formula	system	theory	remark	result
gaseous In(MeCp)Me	name: methyl(methylcyclopentadienyl)indium	G0W0@ωB97X-D3(BJ)//ωB97X-D3(BJ)	not checked against measurements	BE of occupied level 25 (levels counted from the highest, degeneracies grouped) 26.6 eV
gaseous Co(CO)(NO)(thf)	name: carbonyl(nitrosyl)(tetrahydrofuran)cobalt	G0W0@ωB97X-D3(BJ)//ωB97X-D3(BJ)	not checked against measurements; spin-contaminated	BE of occupied level 25 (levels counted from the highest, degeneracies grouped) 16.0 eV; BE of occupied level 26 (levels counted from the highest, degeneracies grouped) 16.1 eV; BE of occupied level 27 (levels counted from the highest, degeneracies grouped) 18.1 eV; BE of occupied level 28 (levels counted from the highest, degeneracies grouped) 18.4 eV; BE of occupied level 29 (levels counted from the highest, degeneracies grouped) 19.5 eV; BE of occupied level 30 (levels counted from the highest, degeneracies grouped) 20.8 eV
gaseous Cu(acac)(PF3)	name: (acetylacetonato)(trifluorophosphine)copper	G0W0@ωB97X-D3(BJ)//ωB97X-D3(BJ)	not checked against measurements	BE of occupied level 25 (levels counted from the highest, degeneracies grouped) 22.5 eV; BE of occupied level 26 (levels counted from the highest, degeneracies grouped) 23.0 eV; BE of occupied level 27 (levels counted from the highest, degeneracies grouped) 23.7 eV; BE of occupied level 28 (levels counted from the highest, degeneracies grouped) 24.4 eV; BE of occupied level 29 (levels counted from the highest, degeneracies grouped) 31.1 eV; BE of occupied level 30 (levels counted from the highest, degeneracies grouped) 38.8 eV
gaseous Hf(EtCp)(NMe2)2	name: bis(dimethylamido)(ethylcyclopentadienyl)hafnium	G0W0@ωB97X-D3(BJ)//ωB97X-D3(BJ)	not checked against measurements	BE of occupied level 25 (levels counted from the highest, degeneracies grouped) 26.9 eV; BE of occupied level 26 (levels counted from the highest, degeneracies grouped) 38.8 eV; BE of occupied level 27 (levels counted from the highest, degeneracies grouped) 39.2 eV